Simulation summary

Crystal & Space group & Case & Theory & Remark & Result \\
\hline
cubic CsFeO2 & - & - & HLE17 & not the ground state & net spin moment 1.2 μ_B/atom \\
Ta2Se3 & P21/m & -3% biaxial strain in the (001) plane & HISS & - & electronic density of states near the Fermi level (within about 0.2 eV) 0.269 states/eV per atom; energy difference ΔE with respect to the unstrained lattice 16.73 meV atom⁻¹; mean in-plane stress σ∥ (positive = tensile) -4.809 GPa \\